Computed values

Q: What does DFT (r2SCAN) give for FeGaN2 (I-42d)?
A: The magnetic moment is 0.00 Bohr magnetons per atom.

Task: estimate the DFT (r2SCAN) result for Au2Ca2O3 (P4/mmm).
Answer: magnetic moment 0.00 Bohr magnetons per atom

Task: estimate the r²SCAN+rVV10 result for AlIn2AsP2 (C2).
Answer: magnetic moment 0.00 Bohr magnetons per atom

Q: What does r²SCAN+U give for Ca4MgFe8O17 (C2) (remark: the magnetic order is undecided)?
A: The magnetic moment is 0.33 Bohr magnetons per atom.

Q: What does DFT (r2SCAN) give for FeWSi (Pnma)?
A: The magnetic moment is 0.00 Bohr magnetons per atom.

Q: What does DFT (r2SCAN) give for Ta2Hf3Mg2N8H2 (Fmmm)?
A: The magnetic moment is 0.00 Bohr magnetons per atom.

Task: estimate the DFT (r2SCAN) result for AlGaO3 (R3c).
Answer: magnetic moment 0.00 Bohr magnetons per atom

Q: What does r²SCAN+U give for monoclinic wolframite-type WCuO4?
A: The magnetic moment is 0.00 Bohr magnetons per atom.

Q: What does DFT (r2SCAN) give for Sn2Ge (Pnma)?
A: The magnetic moment is 0.00 Bohr magnetons per atom.

Q: What does r²SCAN+U give for TiGeO2 (Pmma) (remark: the magnetic order is undecided)?
A: The magnetic moment is 0.00 Bohr magnetons per atom.

Task: estimate the r²SCAN+rVV10 result for Hf2VN4 (Pnma) (remark: the magnetic order is undecided).
Answer: magnetic moment 0.13 Bohr magnetons per atom

Q: What does DFT (r2SCAN) give for ZnCu2V (P4/nmm)?
A: The magnetic moment is 0.00 Bohr magnetons per atom.

Task: estimate the r²SCAN+rVV10 result for Ba5Ti4GeB10O30 (R-3).
Answer: magnetic moment 0.00 Bohr magnetons per atom

Task: estimate the DFT (r2SCAN) result for MoCrBaTe4 (P1) (remark: the magnetic order is undecided).
Answer: magnetic moment 0.41 Bohr magnetons per atom

Q: What does DFT (r2SCAN) give for AgPt3O (P2/m) (remark: the magnetic order is undecided)?
A: The magnetic moment is 0.09 Bohr magnetons per atom.

Q: What does DFT (r2SCAN) give for V2LaNaO5F (Pmma)?
A: The magnetic moment is 0.00 Bohr magnetons per atom.

Q: What does DFT (r2SCAN) give for Os5Ba3O15 (P4/mbm)?
A: The magnetic moment is 0.00 Bohr magnetons per atom.

Task: estimate the r²SCAN+U result for MoCuO2 (R-3m).
Answer: magnetic moment 0.00 Bohr magnetons per atom

Q: What does r²SCANh give for CuCd2AuS4 (Cmmm)?
A: The magnetic moment is 0.00 Bohr magnetons per atom.

Q: What does r²SCAN+rVV10 give for Bi5Sn3Tb (P4/mmm) (remark: 4f moments left out)?
A: The magnetic moment is 0.00 Bohr magnetons per atom.

Task: estimate the DFT (r2SCAN) result for Sr4CuO5 (P42/mmc).
Answer: magnetic moment 0.00 Bohr magnetons per atom

Task: estimate the DFT (r2SCAN) result for ZnCr4N3 (Cmcm).
Answer: magnetic moment 0.00 Bohr magnetons per atom

Q: What does DFT (r2SCAN) give for CuCoVTiCa (P-3m1) (remark: the magnetic order is undecided)?
A: The magnetic moment is 0.17 Bohr magnetons per atom.

Q: What does DFT (r2SCAN) give for Cu2SrS2 (I41/amd)?
A: The magnetic moment is 0.00 Bohr magnetons per atom.

Q: What does DFT (r2SCAN) give for Rb3AsTeS3 (Pnma)?
A: The magnetic moment is 0.00 Bohr magnetons per atom.

Q: What does r²SCAN+U+rVV10 give for NiBi2O5 (Pna21)?
A: The magnetic moment is 0.00 Bohr magnetons per atom.

Task: estimate the r²SCAN+rVV10 result for Fe2Ge (Pbcm).
Answer: magnetic moment 1.65 Bohr magnetons per atom

Task: estimate the DFT (r2SCAN) result for Pd3Co5 (P4/mmm) (remark: the magnetic order is undecided).
Answer: magnetic moment 1.33 Bohr magnetons per atom

Q: What does DFT (r2SCAN) give for VK3O4 (I-42m)?
A: The magnetic moment is 0.00 Bohr magnetons per atom.

Q: What does r²SCAN+rVV10 give for ScSbF6 (P42/mcm)?
A: The magnetic moment is 0.00 Bohr magnetons per atom.

Task: estimate the DFT (r2SCAN) result for Al2Au2Zr (P4/nmm).
Answer: magnetic moment 0.00 Bohr magnetons per atom

Task: estimate the DFT (r2SCAN) result for HfAl2CaO6 (Pbca).
Answer: magnetic moment 0.00 Bohr magnetons per atom